Simulation summary

Compound; Space group; Method; Atomic volume [Å^3/atom]
Ca2YZn3; P4/mmm; r²SCAN; 23.7
Sr₁₀As₄O₃; I4/mmm, #139; r²SCAN+rVV10; 25.7